GaN [No. 36] | HSE06+BSE | 589 nm refractive index with excitonic contributions included 2.474; vs measured: GaN (wurtzite, P63mc): refractive index = 2.4 (at 555 nm, 300 K)
SrSiO3 [Pm-3m], -2.4% uniaxial strain along [110] | HSE06+BSE | 589 nm refractive index with excitonic contributions included 1.977; vs measured: unstrained SrSiO3 (monoclinic): refractive index = 1.637 (at 589 nm, larger of two listed indices)
MgS [F-43m] | HSE06+BSE | 589 nm refractive index with excitonic contributions included 2.239; vs measured: MgS (B1, Fm-3m): refractive index = 2.271 (at 589 nm)
CsKBr2 [R-3m], at 1 GPa | HSE06+BSE | 589 nm refractive index with excitonic contributions included 1.824